crystal, space group, case, method, remark, lowest Γ-point phonon frequency excluding acoustic modes (imaginary reported as negative) [cm⁻¹]
MnTaV6, "Cmmm, No. 65", -, PET-OMat-S (machine-learned potential), -, 105.7
MnNiSi2Sr, "C2, No. 5", -, PET-OMat-S (machine-learned potential), -, 78.75
C2F2O4Xe, "C2/m, No. 12", at 0.5 GPa, r2SCAN+D3(BJ), -, 62.20
CN5Si3Ti3, "P3m1, No. 156", -, MACE-MPA-0 (machine-learned potential), -, -84.58
SSe2TeZn4, "R3m, No. 160", -, PET-MAD-S 1.6 (machine-learned potential), -, 43.05
Ag2MgSn, "P4/mmm, No. 123", -, PET-OMAD-S (machine-learned potential), -, 67.22
Nb3Co4Ge2Si2, Immm, -, PBEsol, -, 92.79
Y2Pd3ZnSi4, P-4m2, -, PBEsol, -, 78.28
gray arsenic, -, +2.4% biaxial strain in the (0001) plane, PET-OMat-S+D3(BJ) (machine-learned potential), -, 160.6
C28H20F4N6, "P21/m, No. 11", -, PET-OMAD-S+D3(BJ) (machine-learned potential), -, 12.31
MgPbSn2Te4, "P2/m, No. 10", -, PET-MAD-S 1.6 (machine-learned potential), -, 28.04
BaCuO2 (barium cuprate), "Cmmm, No. 65", -, r2SCAN, -, 67.64
O5Sc2Ti, "Cmcm, No. 63", -, rigid-ion Morse (force field), -, 105.8
C5H4I2OS2, "C2/c, No. 15", -, HSE06+D3(BJ), -, 36.78
Cs2H6LiMn, "P-3m1, No. 164", -, LDA, -, 47.27
RbKCdTe, F-43m, -, r2SCAN, -, 41.56
C10H24Cu2N4O8, P-1, at 4 GPa, r2SCAN+D3(BJ), not the ground state, 82.71
CoFeMn, "Pnma, No. 62", -, PBEsol, -, 166.2
LiUFe4As4, Cmmm, -, PET-OMat-S (machine-learned potential), -, 61.11
Ru5Ni2Si2Ge2, P3m1, -, PET-OMat-S (machine-learned potential), -, 64.17
C3Ge5Si7Ta, "R3m, No. 160", -, PET-MAD-S 1.6 (machine-learned potential), -, 39.10
Ba3O10SrTi4, "I4/mmm, No. 139", -, PBEsol, -, 79.44
Co2Ni3Si10, Immm, -, MACE-MPA-0 (machine-learned potential), -, 83.08
GaLa2Ni4Si3, "P-4m2, No. 115", -, MACE-MPA-0 (machine-learned potential), -, 80.56
Ni2SiV, "Pmc21, No. 26", -, MACE-MPA-0 (machine-learned potential), doubtful: it relaxed to a cell whose proportions differ from the given one's by over 8%, 49.15
S12WY6, "R-3, No. 148", -, PET-OMAD-S (machine-learned potential), -, -57.41
Co3Pt2Rh, "Pmm2, No. 25", -, MACE-MPA-0 (machine-learned potential), -, 77.97
C4F6, R-3m, "+3% biaxial strain in the (0001) plane, other dimensions held", rVV10, -, -39.03
Hg3ZnS2Se2, Cmm2, -, Stillinger-Weber (force field), -, 68.60
Al2Mg6Sr, "P4/mmm, No. 123", -, PET-OMAD-S (machine-learned potential), -, 100.5
BeZn3S3Se, Cm, -, N12, -, 71.82
CoGaNi2, "P4/mmm, No. 123", -2% biaxial strain in the (001) plane, r2SCAN, -, 166.9